Calculated properties

Compound; Symmetry; System; Functional; Remark; E_surf [J/m²]; experiment
Cs4 Hg3 In4 Te12 Zn1; #15; (110)-oriented surface; r2SCAN; -; 0.21; -
silica; #122; (100)-oriented surface, alternative slab cut; r2SCAN; may be polar; 3.25; SiO2 (amorphous): mean surface energy = 0.26 J/m² (siloxane (Si-O-Si) surface)
K1 O7 Si2 Ta1; #100; (111)-oriented surface; r2SCAN; perhaps lowered by a distortion; 1.46; -
O12 Ti3 W2; #60; (001)-oriented surface; r2SCAN; -; 0.57; -
As6 Ga1 Li1 Si5; #157; (0001)-oriented surface; r2SCAN; may be polar; 0.23; -
Ir1 P1 Te1; #198; (211)-oriented surface; r2SCAN; may be polar; 1.50; -
hexagonal Fe3Sn; -; (10-10)-oriented surface; r2SCAN; -; 1.18; -
Rb3Mo2N5; R-3c; (01-12) surface; r2SCAN; -; 0.73; -
Si5C2N4; Cm; (22-1) surface; r2SCAN; may be polar; 3.04; -
Ca1 Pb5; #65; (201)-oriented surface; r2SCAN; -; 0.38; -
Be2 F5 N1 O1; #19; (010)-oriented surface; r2SCAN+rVV10; perhaps lowered by a distortion; 0.32; -
Ga3 In1 O6; #8; (010)-oriented surface; r2SCAN; -; 1.60; -
Pt4 S3 Se1; #111; (112)-oriented surface; r2SCAN; may be polar; 0.98; -
As1 I1 Zn2; #122; (211)-oriented surface; r2SCAN+rVV10; -; 0.52; -
Ba3Y4O9; R-3c; (10-17) surface; r2SCAN; -; 1.03; -
Al1 Cu1 In2 Li2 Te6; #122; (105)-oriented surface; r2SCAN; -; 0.37; -
iridium monoboride; #187; (30-31)-oriented surface; r2SCAN; -; 2.10; -
C3 Mo2 U2; #12; (201)-oriented surface; PBEsol; -; 2.54; -
Sc3Os4Sn; Im-3m; (411) surface; r2SCAN; -; 1.74; -
InAl5Sb6; Cm; (001) surface; r2SCAN+rVV10; -; 0.61; -
F6 Nb1 O2; #71; (010)-oriented surface; r2SCAN+rVV10; perhaps lowered by a distortion; 0.23; -
Ba4 Pd1 Sb2; #122; (211)-oriented surface; r2SCAN+rVV10; perhaps lowered by a distortion; 0.59; -
(C2H6)(CH4)(HCl)2(PCl2F); #1; (01-1)-oriented surface; r2SCAN+rVV10; -; 0.07; -
C1 Y3; #71; (001)-oriented surface; r2SCAN+rVV10; -; 1.00; -